Simulation summary

[DFT (r2SCAN)] Gd4PdGa12 [Im-3m]: volume = 18.8 Å³/atom
[r2SCAN+rVV10] Ga2AlGe3As3O18 [P4_2nm]: volume = 9.2 Å³/atom